At the HSE06 level, the As–Cl complex (As$_\text{Si}$–Cl$_\text{C}$) in 4H-silicon carbide (4H polytype, charge +1, spin 1/2, on the hexagonal site of C and the hexagonal site of Si, about Cs symmetry, nucleus: Si with 3 C at 1.83 Å and 1 Cl at 2.45 Å, with the most spin) (remark: the isotropic part lacks core polarization) shows an isotropic part of the ²⁹Si hyperfine tensor of -98.8 MHz and an axial spin-dipolar term b of the ²⁹Si A-tensor (A∥ = a$_{iso}$ + 2b) of -43.2 MHz.
According to r2SCAN+rVV10, the band of the O-H stretch of hydrogen-bonded OH bonded to Hf and Si (one mode per cell) at the reacting site before the step O-HfCl3* + H2 → O-HfHCl2* + HCl (earlier: HfCl4 binds at O-H and loses Cl as HCl) on OH-terminated α-cristobalite SiO$_{2}$(101) with 4.9 single Si-OH groups per nm² (simulation cell of 1.6 nm²) has a mean length of the bonds involved in the stretch of 0.978 Å, a bond-parallel Cartesian force constant k$_{∥}$ between the two bonded atoms of 42.9 eV/Å² and a H···O hydrogen bond distance of 2.15 Å.
At the r2SCAN + defect scattering theory level, the Re–vacancy complex (Re$_\text{i}$–V$_\text{Co}$) in cobalt disilicide (Fm$\bar{3}$m, cubic) (in a hole beside the vacant site) (remark: not checked against measurements) shows a Δρ$_{0}$/c in the dilute limit of 22.6 μΩ cm per at.%.
At the LAK on r2SCAN geometries level, an O atom (bonded to 1 In and 2 Ga; 3.00 Å from the defect) at an O vacancy with one H 4.3 Å away (charge -1; as H on metal; the missing O was bonded to 1 In and 2 Ga; the metals nearest to the vacant site are Ga at 1.6 Å, Ga at 1.7 Å, In at 1.8 Å, Ga at 2.7 Å and Ga at 4.2 Å) in a-InGaO (In:Ga = 1:1) (remark: such values missed their lab check; a learned potential made the glass; metals trap two of the electrons, and in HSE06 such forms are almost never as stable as charge +1) shows an electric quadrupole coupling constant C_Q of the O-17 nucleus of 4.36 MHz.
At the HSE06 level, the Si–Ti complex (Si$_\text{Hf}$–Ti$_\text{Hf}$) in baddeleyite-type hafnium oxide (charge +1, spin 1/2, about C1 symmetry, nucleus: Hf with 7 O at 2.05 to 2.23 Å, 3.71 Å from the atom with the most spin) (remark: a lower, rearranged state exists) shows a net unpaired spin inside the atomic Voronoi polyhedron of -0.004 electrons and an atomic d spin population ρ$_{d}$ (PAW sphere) of -0.004 electrons.
According to r2SCAN, interstitial hydrogen in amorphous indium gallium magnesium oxide (In:Ga:Mg = 1:1:1) (charge +1, as a hydroxyl whose O is bonded to Mg at 2.18 Å, Mg at 2.25 Å, In at 2.26 Å, In at 2.45 Å, with the next O 1.72 Å from H) (remark: a learned potential made the glass; this method's wavenumbers just missed their lab check) has an O-H stretching frequency in the harmonic approximation of 3306 cm-1, an O–H bond length of 0.987 Å and a Bader net charge on hydrogen of 0.60 e.
At the rev-vdW-DF2 level, the HCOOH* → CHOH* + O* step on the (0001) facet of Ru precovered with 1.3 hfac per nm² (1.59 nm² cell, hfac: hexafluoroacetylacetonate) shows a r(O···C) of the scissile bond in the transition structure of 1.83 Å, an absolute value of the transition-state imaginary frequency, frozen slab of 257 cm-1, a net QTAIM charge on the adsorbate in the transition state of -0.51 e and a zero-point vibrational energy correction to the forward reaction barrier of -0.06 eV.
At the LC-ωPBE-D3(BJ)/SMD//B3LYP-D4 level, the reaction of water with Si(SiH$_{3}$)$_{3}$-F (a cluster model for silicon previously etched with a halogen) that breaks the Si-F bond in aqueous solution (4 additional explicit water molecules, pure water, associative mechanism) (remark: this method missed its lab check; the change with temperature is unreliable) shows a log10 of the Eyring rate constant per bond (s⁻¹) in pure water at 80 °C of 0.5 and a log10 of the Eyring rate constant per bond (s⁻¹) in pure water at 160 °C of 1.0.
At the PBEsol level, the band of the rock of CH3 bonded to Ga (mixed with the rock of CH3 bonded to Si; the highest in wavenumber of 3 such; one mode per cell) at the reacting site after the step Ga(CH3)3(g) → Ga(CH3)2* + CH3* (at two bonded surface atoms (bare Si and bare Si)) on Si(110) covered with hydrogen except at the reacting site (simulation cell of 1.3 nm²) (remark: not checked against measurements; the product may have lower forms; rough, from few k-points) shows an absolute IR intensity A per cell (E ∥ surface, both directions summed) of 230 km/mol.
At the PBEsol level, perovskite BaZrO3 with 1 In for Zr and 1 F for O in 8 formula units (lowest arrangement found, stress-free, space group Pm, pseudocubic axes a ≤ b ≤ c, single domain at 0 K and fixed strain) (remark: not checked against measurements; the cell is polar, so this may be a frozen ferroelectric's response; its symmetry isn't settled) shows a dielectric constant along c between fields of ±1 MV/cm of 50.9, an induced polarization at 1 MV/cm in the stiffer direction along the c axis of 4.41 μC/cm2, a stored energy per unit volume at 1 MV/cm applied along c in the stiffer sense of 2.19 J/cm³, an induced polarization P$_{ind}$ at E = 1 MV/cm (along c, softer polarity) of 4.43 μC/cm2 and an energy storage density at 1 MV/cm in the softer direction along the c axis of 2.20 J/cm³.
At the dielectric-dependent range-separated hybrid r2SCAN level, substitutional Al on the Se site in freestanding InSe monolayer (remark: the same atoms are lower as another defect; such values missed their lab check) shows an ε(0/+) − E$_{v}$ of 1.21 eV, an E$_{c}$ − ε(0/+) of 1.96 eV and a CTL (+1/0) w.r.t. vacuum of -5.73 eV.
At the r2SCAN level, C_i near the nitrided SiO$_{2}$/4H-SiC(11$\bar{2}$0) interface (in a-SiO$_{2}$ 0.1 Å from interface 2, nearest neighbours 1 H + 1 N + 1 Si when q = +2, 1 O + 2 Si when q = -2) (remark: one site in one model; one charge is only metastable; includes a wider rearrangement of the stack; its rebonding leaves an atom further out short of a bond; the defect moves or rebonds away from this site; the same calculation in HSE06 missed its lab check) shows a 0/-1 CTL referenced to the 4H-SiC VBM of 3.40 eV.
At the ωB97M-V//ωB97X-D3(BJ) level, the gas-phase addition WOF4 + SiCl(CH3)3 → W(Si(CH3)3(O))ClF4 (remark: not checked against measurements) shows an enthalpy change of the reaction at 298 K of -43.5 kJ/mol, a molar Gibbs energy change on reaction at 100 °C and a pressure of 1 bar of 15.4 kJ/mol, a molar Gibbs energy change on reaction at 200 °C and a pressure of 1 bar of 32.2 kJ/mol, a molar Gibbs energy change on reaction at 300 °C and a pressure of 1 bar of 49.0 kJ/mol and a molar Gibbs energy change on reaction at 400 °C and a pressure of 1 bar of 65.8 kJ/mol.
According to r2SCAN ΔSCF, a Ti atom (bonded to 2 C at 2.02 Å, 1 F at 2.14 Å and 2 Al at 2.77 to 2.88 Å; bonded to the added F; 2.1 Å into the electrode from the electrode's other outer plane) at interstitial F (4.1 Å into the electrode from the electrode's outer plane) in a stack of (001)-oriented monoclinic HfO$_{2}$ between (001)-oriented Ti$_{3}$AlC electrodes (remark: atoms' shifts narrowly missed their lab check; one small model of the interface; the stack's own moments are left out) has a Ti 2p3/2 core-electron binding energy (CEBE) from the Fermi level, with one-line calibration to experiment of 454.25 eV and a Ti 2p CLS vs. the average BE in the defect-free electrode interior of 0.07 eV.
According to vdW-DF2, SiH2Cl2 adsorbed on bare Ni(100) (coverage 1.04 per nm², reacted: split into SiH (on Ni), H (on Ni) and 2 × Cl (on Ni), 1 Si-H and 2 Si-Cl bonds opened) (remark: the same calculation in r2SCAN+rVV10 missed its lab check; other products may be lower) has a ΔE$_{ads}$, reactive, from the gas phase (exothermic < 0) of -2.35 eV.
According to r2SCAN+rVV10, the etch step CF3I(g) → CF3 (on 1 S) + I (on 1 Zn) (CF3I breaking its C-I bond) on clean ZnS(110) in the B3 (zinc-blende) structure (cell area 1.22 nm²) has a ZPE correction to the activation energy from the adsorbed state of -0.02 eV, a ZPVE correction to the saddle-point energy relative to isolated reactants of -0.01 eV, a ΔZPE of adsorption before reaction of 0.01 eV and a ZPVE correction to ΔE$_{rxn}$ (product relative to separated reactants) of 0.03 eV.
At the r2SCAN with semicore states level, an O atom (bonded to 4 In at 2.13 to 2.36 Å) in amorphous form of In$_{2}$O$_{3}$ (sample 5, generated by quenching, no defect introduced) (remark: such values missed their lab check; a learned potential made the glass) shows an electric quadrupole coupling constant C_Q of the O-17 nucleus of 1.95 MHz.
According to r2SCAN with a full core hole, an O atom (neighbours Ga at 1.89 Å (which has 5 O), Ga at 1.91 Å (5 O), In at 2.11 Å (5 O)) in a-InGaO (In:Ga = 1:2) (quenched sample no. 5, free of defects, convolved with a 1 eV broadening function, energies calibrated on the observed peak of ZnO) (remark: such values missed their lab check; a learned potential made the glass) has a rising-edge energy at 0.25 Mb in the O K-edge absorption spectrum of 532.01 eV, a centre of gravity of the oxygen K-edge X-ray absorption spectrum over 528–548 eV of 538.81 eV, a X-ray absorption peak energy E$_{p}$ (O K edge, 1st of 2 peaks) of 534.4 eV and an O K-edge absorption peak energy (2nd of 2 peaks) of 538.7 eV.
At the ωB97M-V//r2SCAN+rVV10 level, the ligand transfer F* + B(CH3)3 → CH3* + BF(CH3)2, which hands CH3 to a top Ga atom (originally bonded to 3 F and 2 O) on fluorinated beta-Ga$_{2}$O$_{3}$(010), 11.6 F/nm² (cell area 1.37 nm²) (remark: r2SCAN+rVV10 missed its lab check on barriers; the surface is metastable, as it has a lower form) shows an E(TS) − E(adsorbed state) of 0.37 eV, a transition-state energy relative to the separated reactants of -0.19 eV, a reverse activation barrier relative to the adsorbed products of 1.53 eV and an overall barrier including desorption (largest rise from any state to a later one) of 1.16 eV.
According to HSE06, t-phase Hf$_{0.5}$Zr$_{0.5}$O$_{2}$ (P42/nmc) doped with 12.5% Gd (cation-site basis) and 6.25% F (anion-site basis) (no applied stress, one SQS realization with cell contents Hf$_{14}$Zr$_{14}$Gd$_{4}$O$_{60}$F$_{4}$) (remark: the same calculation in r2SCAN+rVV10 missed its lab check; the tetragonal cell is distorted, and is tetragonal only on average) has a mean static relative permittivity at constant strain of 44.4, a lowest principal low-frequency permittivity at constant strain, electronic plus ionic of 20.9, an intermediate principal value of the clamped static dielectric tensor of 46.5 and a highest principal component of the static clamped-strain permittivity of 65.9.
According to HSE06 on r2SCAN+rVV10 geometries, ZrO$_{2}$ (polar orthorhombic Pca2₁) doped with La on 6.25% of the cation sublattice and charge-balanced by vacancies on 1.56% of O sites ((001) film, +1% biaxial strain, one Zr$_{30}$La$_{2}$O$_{63}$ SQS, lowest-barrier unconstrained switching path found, 32 f.u.) (remark: not checked against measurements) has a switching barrier E$_{b}$ of 8.9 meV per formula unit.
According to HISS, the Ca–vacancy complex (Ca$_\text{Al}$–V$_\text{Al}$) in aluminum nitride (M$_{tot}$ = 2 μ_B at q = -2, M$_{tot}$ = 1 μ_B at q = -3, metastable state at q = -2) (remark: the pair isn't bound at some charges; from an extrapolated curve; such barriers missed their lab check, and real ones can be far lower) has a classical barrier to electron trapping by the defect in charge state -2, from configuration-coordinate curves of 1.95 eV and a classical hole capture barrier at charge -3 from the configuration coordinate diagram of 1.75 eV.
At the RPBE-D3//r2SCAN+rVV10 level, RuCp2 adsorbed on fluorinated wurtzite ZnO(0001), with 5.6 bridging F per nm² (non-dissociative adsorption, θ = 0.92 nm⁻²) (remark: not checked against measurements; the slab has an unscreened polarization field; a bond of the surface opens) shows an adsorption energy (negative if bound) of -1.11 eV.
At the HISS level, the P–vacancy complex (P$_\text{N}$–V$_\text{Ga}$) in gallium nitride (total spin moment of 1 μB in the -2 charge state and 0 μB in the -3 charge state) (remark: the same atoms are lower as another defect) shows a configuration coordinate displacement ΔQ for the -2/-3 transition of 1.85 amu^½ Å and a maximum atomic displacement between charge states -2 and -3 of 0.16 Å.
According to HSE06, B on N's site next to Be on B's site in h-BN (P63/mmc) (at the measured lattice, charge 0, spin 1/2, about Cs symmetry, nucleus: B with 2 N at 1.41 to 1.47 Å and 1 B at 1.59 Å, 1.59 Å from the atom with the most spin, mean of 2 alike) (remark: in a test radical the isotropic part was over 25% off the all-electron value) has a principal ¹¹B hyperfine coupling constant of smallest magnitude of -15.8 MHz, an intermediate-magnitude principal value of the ¹¹B hyperfine tensor of -24.9 MHz, a largest-magnitude principal value of the ¹¹B hyperfine tensor of -27.0 MHz and a core spin-polarisation contribution to the ¹¹B Fermi contact term of -1.93 MHz.
At the RPBE//rev-vdW-DF2 level, CH adsorbed on Al/Co-terminated CoAl(110) precovered with 14.3 Al per nm² (0.91 nm² cell) (remark: the same calculation in rev-vdW-DF2 missed its lab check on clean surfaces; the surface itself rearranges) shows a formation energy w.r.t. CH$_{4}$(g) + H$_{2}$(g) of 1.24 eV and a ΔE$_{ads}$ relative to the clean surface (positive = weaker adsorption) of 0.00 eV.
At the PBEsol on r2SCAN geometries level, antimony in place of an tantalum atom in amorphous Ta$_{50}$N$_{32}$O$_{18}$ (mean value over the sites sampled) (remark: not checked against measurements; a learned potential made the glass; some hops differ from the host atom's; sites were chosen for an easy hop of the host's atom) shows a dopant–vacancy pair binding energy, adjacent Ta vacancy, positive if attractive of 0.14 eV.
According to r2SCAN+rVV10, the reaction H2O(g) → OH* + H* (dissociative adsorption; OH goes to the In atom and H to the P atom) at two bonded surface atoms (bare In and bare P) on adsorbate-free InP(110) (simulation cell of area 1.47 nm²) (remark: not checked against measurements) has an adsorption energy prior to reaction (negative values indicate binding) of -0.99 eV, a reaction energy relative to the separated reactants of 0.35 eV and a reaction energy referenced to the separated reactants, for the most favourable site found of -0.47 eV.
According to HSE06-D3(BJ)//r2SCAN+rVV10, the etch step (*N)3SiF + HF(g) → (*N)2SiF2 + *NH (HF breaking the Si-N back bond, with a neighbouring group of the surface as the proton's relay) on a-Si$_{3}$N$_{4}$ with 4.3 NH$_{2}$/nm² and 4.3 NH/nm² (cleavage of the 1.78 Å bond of the Si initially coordinated by F at 1.60 Å and N at 1.73, 1.76 and 1.78 Å, cell area 1.16 nm²) (remark: its edge-sharing tetrahedra may be unusually reactive; one patch of a glass that a learned potential made; one site of one small amorphous model; the surface is metastable, as it has a lower form) has a calculated thin-slab energy gap with the products still on the surface, taking surface states into account of 4.60 eV.
At the r2SCAN with half a core hole level, an O atom (neighbours In at 2.08 Å (which has 4 O), In at 2.10 Å (6 O), In at 2.11 Å (5 O), In at 2.23 Å (6 O); 2.82 Å from the defect) at an O vacancy (charge +2; the missing O was bonded to 4 In; nearest metals In at 2.4 Å, In at 2.6 Å, In at 2.6 Å, In at 2.7 Å and Ga at 3.8 Å) in amorphous indium gallium zinc oxide with an atomic ratio of In:Ga:Zn = 3:2:1 (convolved with a 1 eV broadening function, energies calibrated on the observed peak of ZnO) (remark: not checked against measurements; a learned potential made the glass) shows an O K-edge absorption cross section at the 1st of 3 peaks of 0.82 Mb, an O K-edge absorption cross section at the 2nd of 3 peaks of 0.97 Mb and an O K-edge absorption cross section at the 3rd of 3 peaks of 0.87 Mb.
According to PW6B95-D3(BJ)//ωB97X-D3(BJ), the bimolecular gas-phase exchange RhH(CO)$_{4}$ + Zn(C$_{2}$H$_{5}$)$_{2}$ → Rh(C$_{2}$H$_{5}$)(CO)$_{4}$ + ZnH(C$_{2}$H$_{5}$) (remark: not checked against measurements) has an enthalpy change of the reaction at 298 K of 41.4 kJ/mol.
At the HSE06 level, P on Cl's site in free-standing monolayer ZrNCl (β) (remark: not checked against measurements) shows a formation energy when neutral (from black P and Cl2 gas) of 4.62 eV.